Calculated properties

| formula | symmetry | system | functional | remark | result |
|---|---|---|---|---|---|
| gaseous GeOF⁺ | - | singlet, cation of: fluorooxogermanium | ωB97X-D3(BJ) | - | Ge-O internuclear distance 1.591 Å; Ge-F internuclear distance 1.644 Å; fluorine–germanium–oxygen angle 180 degrees |
| tantalum arsenide | No. 109 | isolated [110] nanowire with a diameter of 0.95 nm, made, 20-atom Ta10As10 repeat unit, axial transport at 300 K | PBEsol on rescaled r2SCAN geometries | not checked against measurements; partly reconstructed from the ideal cut | ballistic conductance at E − EF = -0.2 eV 1.99 G₀; ballistic conductance at E − EF = -0.1 eV 1.90 G₀; ballistic conductance at E − EF = +0.1 eV 2.10 G₀; ballistic conductance at E − EF = +0.2 eV 1.46 G₀ |
| α-aluminium oxide | - | Cu_i–N_O complex, ground-state structure at each charge state q | DD-r2SCAN | not checked against measurements | relaxation volume at charge +2, Fermi level at the top of the valence band 12.8 Å^3; relaxation volume in charge state +2 with the Fermi level at the conduction band minimum 28.9 Å^3 |
| ruthenium metal | No. 194 | off-center substitutional H at the Ru site | PBEsol + defect scattering theory | - | isotropic average of the dilute-limit defect resistivity per at.% 7.07 μΩ cm per at.% |
| intermediate of the gas-phase reaction WCl5 + Si(OCH3)(OSiH3)3 → W(OSi(OSiH3)3)Cl4 + CH3Cl | - | doublet, whose only reacting bonds are the old W-Cl and the new W-O; second reactant: a molecular model of a methoxy group; surface modeled: silica | r2SCAN-D4//ωB97X-D3(BJ) | not checked against measurements; strong spin-orbit coupling is left out | enthalpy relative to the separated reactants at 298 K 10.2 kJ mol⁻¹ |
| SiMe2(NMe2)2 adsorbed on hydroxylated rutile SnO2(110), with 4.7 terminal OH and 4.7 bridging OH per nm² | - | molecular adsorption, coverage 0.78 nm⁻² | r2SCAN+rVV10 | not checked against measurements; depends on the slab's thickness | adsorption energy (negative if bound) -0.80 eV |
| Mo(NMe2)4 adsorbed on β-Si3N4(0001) with 6.0 NH2 and 6.0 NH per nm² | - | coverage 0.67 per nm², intact | rev-vdW-DF2//r2SCAN+rVV10 | not checked against measurements | adsorption energy (negative if bound) -0.51 eV |
| monoclinic (P21/c) ZrO2 with Y on 6.25% of the cation sites and Ta on 6.25% of the cation sites | - | clamped to the polar phase's (001) plane at -2% biaxial strain, in its own lowest orientation, one quasi-random Zr28Y2Ta2O64 cell | DFT (r2SCAN) | not checked against measurements | ΔE relative to the polar Pca2_1 film -35.2 meV per formula unit |